Calculated properties

| Crystal | Symmetry | Theory | B0 [GPa] |
|---|---|---|---|
| TbAl₂Si₂ | P3̄m1 | r²SCAN | 84 |
| TaWSi₃P | Amm2 | r²SCAN | 206 |
| NaReN2F | P4/mmm | GGA-PBEsol | 181 |
| Zr2CrAl3 | R-3m | r²SCAN | 115 |
| Ta₄Ni₂Pt₃ | Imm2 | r²SCAN | 251 |
| InHf₄S₈ | R3m | r²SCAN | 26 |
| Co₂Ni₃ | P4₁32 | r²SCAN | 212 |
| PbBe₃Al₂O₇ | P6₃mc | r²SCAN | 189 |
| Cs₁₆Li₁₆Co₇BO₃₂ | P1 | r2SCAN+U | 42 |
| Sc₃B₂C₃ | Cmmm | r²SCAN | 147 |
| MoSi₂N₄ | R3m | r2SCAN+rVV10 | 132 |
| Na₂NiO₃ | Fddd | r2SCAN+U | 121 |
| Fe2CoSi3 | Cmmm | r²SCAN | 238 |
| Ir₂PtGe₇ | I4/mmm | r²SCAN | 143 |
| CsNa₂Lu₇O₁₂ | C2/m | r²SCAN | 58 |
| KTa₁₁B₄Bi₂ | Pmmm | r²SCAN | 134 |
| Rb₃Ga₅As₁₄ | P23 | r2SCAN+rVV10 | 43 |
| Ba₃SrZr₂Nb₂O₁₂ | R3̄ | r²SCAN | 117 |
| Ti₅Pt₂B₈ | Pmmm | r²SCAN | 246 |
| TlLaO2 | R-3m | r²SCAN | 78 |
| CsPt₂In₃ | P4/nmm | r2SCAN+rVV10 | 41 |
| LaRh₂P | Cmcm | r²SCAN | 143 |
| Cu₁₅V₉O₃₂ | C2/m | r²SCAN | 101 |
| CsBaCa₂SiAs | P4/nmm | r²SCAN | 26 |
| Ca3Ru4Ge4 | I-43m | r²SCAN | 117 |
| Au₈WTcSb₆F₄₈ | P1̄ | r2SCAN+rVV10 | 24 |
| Ta2NbRu | Fm-3m | r²SCAN | 234 |
| Lu₆Ir₇Ga₁₆ | Fm3̄m | r²SCAN | 144 |
| NaBaScMoO₆ | F4̄3m | r²SCAN | 153 |
| Zr₆C₅O | C2/m | r²SCAN | 227 |
| AuWSbO₆ | C222₁ | r2SCAN+U | 138 |
| TmAgSe₂ | Pnma | r²SCAN | 56 |